DFT results

copper zinc chloride Cu2ZnCl4 in I-42m by PBEsol+D3 => me* 0.31 mₑ
barium potassium gold fluoride BaKAuF6 in C2 by SevenNet-0 (machine-learned potential) => volume 21 Å³/atom
Sc6Zn2Al3In intermetallic in I4mm by DFT (LDA) => D(E) averaged from about 0.4 eV below to about 0.4 eV above EF 0.638 states/eV per atom
V4Mo intermetallic in R-3m, external pressure of 16 GPa by DFT-r2SCAN => lowest q = 0 optical phonon frequency ν_opt (minus sign if imaginary) 225.0 1/cm
CaAg5 in P6/mmm by DFT-PBEsol => intrinsic resistivity at 300 K 6 μΩ cm
BaMgAg intermetallic in P4/nmm by HSEsol (remark: doubtful: the average over energy may be far from the value at the Fermi level itself, and can even change the other way) => D(E) averaged from about 0.2 eV below to about 0.2 eV above EF 0.762 states/eV per atom
vanadium niobium molybdenum carbide V2NbMoC3 in R3m by DFT-HSE06 => D(E) averaged from about 0.2 eV below to about 0.2 eV above EF 0.411 states/eV per atom
ZrHfS2Te2 in P-3m1 by rVV10 => E_form -1.2 eV per atom
Ti4Co7Ni intermetallic in P2/m by DFT-r2SCAN => mass density 7.702 g/cc, average nearest-neighbor distance ⟨dNN⟩ 2.451 Å, a-axis length 4.653 Å, b-axis lattice constant 4.663 Å, lattice parameter c 6.585 Å, conventional unit cell angle β 90.20 deg
In3NAsSb in P3m1, +1% axial strain along [1-100] at fixed cross-section by MS2 => D(E) averaged from about 0.2 eV below to about 0.2 eV above EF 0.167 states/eV per atom
calcium magnesium phosphide CaMg2P2 in P-3m1 by DFT-PBEsol => reciprocal of the direction-averaged inverse hole effective mass 0.328 mₑ, polycrystalline shear modulus in the Voigt-Reuss-Hill approximation 43.52 GPa, aggregate Young's modulus Y (VRH) 105.2 GPa, second-order elastic constant C11 122.3 GPa, second-order elastic constant C12 40.74 GPa, second-order elastic constant C13 30.50 GPa
ZnIn2SnO6 in R3, +1.2% uniaxial strain along [0001] by PBEsol+D3 => volume 12 Å³/atom